* C38-type manganese aluminum germanide(0 0 1) surface, 17.5-Å-thick slab: LDA N(E) within ~0.2 eV of E_F 0.693 states/eV per atom, spin polarisation near the Fermi level -38.61 %, maximum local spin moment 1.820 μ_B
* TiMoN2(10-10) surface in P-3m1, no. 164, 12.3-Å-thick slab: PBE N(E) within ~0.2 eV of E_F 0.377 states/eV per atom